Computed values

Crystal	System	Functional	Remark	Result
vacant O site in amorphous In–Ga oxide (In:Ga = 2:1)	mean over O sites bonded to 3 Ga	DFT (r2SCAN)	a learned potential made the glass; not checked against measurements	energy relative to the average O site, charge +2 0.09 eV
amorphous Si3N4 with 4.3 NH2 and 4.3 NH per nm²	reaction N-H* + MoOF4 → N-MoF4(OH)*, 1.16 nm² cell	r²SCAN+rVV10	one patch of a glass that a learned potential made; the saddle may be that of another motion; the slab has a lower form	H–O separation at the saddle point for the bond that forms 0.97 angstrom; Mo–N separation at the saddle point for the bond that forms 1.89 angstrom; dTS(N–H) of the bond cleaved in the reaction 3.60 angstrom; lower bound on the magnitude of the imaginary vibrational frequency at the transition state 50 cm-1
amorphous Al₂O₃ with 7.2 OH/nm²	reaction O-H* + GeCl4 → O-GeCl3* + HCl, 1.11 nm² cell, gas at 10 Pa	transition-state theory on rev-vdW-DF2//r²SCAN+rVV10	not checked against measurements; one patch of a glass that a learned potential made; the slab has a lower form	Arrhenius desorption energy E_des of the gaseous product, T = 250 °C 0.30 eV; log10 of the rate coefficient for desorption of the gaseous product in s⁻¹ at 250 °C 11.5
non-crystalline In–Ga–Zn oxide with [In]:[Ga]:[Zn] = 4:1:1	In atom (with a share of the trapped electrons; neighbours O at 2.10, 2.16, 2.23 and 2.34 Å; nearest metal In at 2.74 Å; 4.59 Å from the defect) at interstitial H (charge -1; as a hydroxyl; nearest metals Ga at 2.5 Å, In at 2.6 Å, In at 2.7 Å, Ga at 2.8 Å and In at 3.1 Å)	DFT (r2SCAN)	a learned potential made the glass; metals trap two of the electrons, and in HSE06 such forms are almost never as stable as charge +1; includes a lasting rearrangement of the glass	change in atomic-sphere s occupancy Δns (same atom, with the defect minus without) 0.12
dissociative electron attachment to gas-phase SnHI yielding SnH⁻ + I	-	ωB97M-V//ωB97X-D3(BJ)	not checked against measurements	thermochemical reaction threshold ΔE(0 K) 1.50 eV
gas-phase NO⁺ formation via e⁻ + Fe(CO)₂(NO) → Fe(CO)₂ + NO⁺ + 2e⁻	-	r²SCAN-D4//ωB97X-D3(BJ)	not checked against measurements; the double hybrid and the other functionals disagree	thermochemical reaction threshold ΔE(0 K) 12.59 eV
Na single atom + V_S(top) + V_S(bottom), nearest pair, in free-standing 1T-TiS₂ monolayer	-	HSE06+rVV10 on r²SCAN+rVV10 geometries	the same calculation in r2SCAN+rVV10 missed its lab check; includes a lasting relaxation of the sheet; the empty opening is metastable	E_sheet + E_free atom − E_sheet+atom at the most stable site 2.91 eV; relative energy of the permeation transition state (reference: isolated atom) -0.99 eV; lowest-energy-site energy with respect to an adatom on the pristine monolayer -0.13 eV; energy change from an adatom on the pristine sheet to the transition state for crossing the sheet 1.79 eV
gas-phase reaction between MoF₅ and atomic H yielding MoF₄ and HF by abstraction	-	transition-state theory with Eckart tunneling on ωB97M-V//ωB97X-D3(BJ)	not checked against measurements	log10 of the high-pressure-limit rate constant (cm³ molecule⁻¹ s⁻¹) at 100 °C -16.8; log10 of the high-pressure-limit rate constant (cm³ molecule⁻¹ s⁻¹) at 200 °C -15.6; log10 of the high-pressure-limit rate constant (cm³ molecule⁻¹ s⁻¹) at 300 °C -14.8; log10 of the high-pressure-limit rate constant (cm³ molecule⁻¹ s⁻¹) at 400 °C -14.2
water molecule taken up intact or as two OH groups by an amorphous oxide of indium, gallium and zinc in the atomic ratio 5:1:6	at a site beside a void where it rests at charge 0 as a whole molecule, with O bonded to Zn at 2.05 Å, Zn at 2.29 Å	DD-PBE0	a learned potential made the glass; not checked against measurements, and a related check on crystals missed; one site in one model	total energy of the two-hydroxyl configuration minus that of the molecular configuration 0.04 eV
pristine iridium (111) substrate	Zn atom (bonded to 3 Ir of the surface) of the adsorbed product of the step ZnEt* → Zn* + Et* (earlier: ZnEt2 dissociates at its bond to Et), coverage 0.98 per nm²	PBEsol ΔSCF on r²SCAN+rVV10 geometries	not checked against measurements; the product may have lower forms	core-level Zn 2p3/2 binding-energy shift (relative to Zn bonded to 2 C in gaseous ZnEt2, after adding the adsorbate-free surface's work function) -1.62 eV
Rh/o-Hf₀.₅Zr₀.₅O₂/Rh stack in short circuit ((001)-oriented Pca2_1 film, (111)-oriented metal)	8 cation planes thick, ordered alloy, fcc Rh strained to fit the film, abrupt single-domain model, polarization counted from cubic fluorite	r²SCAN+rVV10	this method missed its lab check; the electrode is strained by up to 5.4%; includes any change in the interface's bonding	Φn(P away from electrode) − Φn(P toward electrode) -0.25 eV; n-type Schottky barrier shift for P away from the electrode relative to P toward it, rescaled to a thick ferroelectric layer -0.23 eV; effective electrode screening length (λ_eff) -0.019 angstrom
gas-phase ion-pair formation e⁻ + SiI(NMe2)2 → SiI(NMe2)⁺ + NMe2⁻ + e⁻	-	r²SCAN-D4//ωB97X-D3(BJ)	not checked against measurements	thermochemical reaction threshold ΔE(0 K) 9.62 eV
gaseous FeS	name: iron monosulfide	ωB97M-V//ωB97X-D3(BJ)	a ground state's spin is unsure	contribution of iron 4s atomic orbitals to the molecular orbital holding the excess electron in the relaxed anion 47 %; contribution of sulfur 3p atomic orbitals to the molecular orbital holding the excess electron in the relaxed anion 25 %; weight of the relaxed anion's excess-electron orbital outside the span of the occupied free-atom shells 23 %; root-mean-square radius of the excess electron's orbital at the optimized anion geometry 2.3 angstrom
single Rh atom on unsupported 1H-phase WS₂ monolayer with one W atom removed	-	rev-vdW-DF2 on r²SCAN+rVV10 geometries	the same calculation in r2SCAN+rVV10 missed its lab check	E_sheet + E_free atom − E_sheet+atom at the most stable site 8.90 eV; relative energy of the permeation transition state (reference: isolated atom) -5.25 eV; lowest-energy-site energy with respect to an adatom on the pristine monolayer -5.91 eV; energy change from an adatom on the pristine sheet to the transition state for crossing the sheet -2.26 eV
amorphous Ta2O5	one N2 molecule, at one cell's bottleneck, in a ring of 5 Ta and 5 O atoms, centred 1.31 Å from the nearest atom of the undisturbed glass, closest contact N to O 2.41 Å	transition-state theory on r²SCAN+rVV10	not checked against measurements; a learned potential made the glass; bonds of the glass change; uncertain by an order of magnitude or more; a real film may be far more permeable	log_10 of the 25 °C dilute-gas permeability through that cell, expressed in mol s⁻¹ m⁻¹ Pa⁻¹ -73.0; log_10 of the 200 °C dilute-gas permeability through that cell, expressed in mol s⁻¹ m⁻¹ Pa⁻¹ -51.8; log_10 of the 400 °C dilute-gas permeability through that cell, expressed in mol s⁻¹ m⁻¹ Pa⁻¹ -41.0
amorphous InGaZnO4 of low density (5.53 g/cm³)	O atom (bonded to 4 In; 3.77 Å from the defect) at an O vacancy (charge +2; the missing O was bonded to 1 In, 2 Ga and 1 Zn; nearest metals Ga at 2.1 Å, Ga at 2.2 Å, In at 2.5 Å, Zn at 2.8 Å and Ga at 3.7 Å)	DFT (r2SCAN)	not checked against measurements; a learned potential made the glass; without the cell's charged background, about 0.2 eV higher per unit of positive charge; with the core hole its sign may differ	initial-state O 1s binding energy relative to the average for oxygen in the defect-free film -0.20 eV; defect-induced initial-state shift in the O 1s binding energy of the same atom -0.04 eV